{"formula": "Ge3SiO8", "sg": "Cmmm", "xc": "PBE", "lattice constant a [Å]": 6.248, "lattice constant b [Å]": 6.269, "lattice constant c [Å]": 5.723}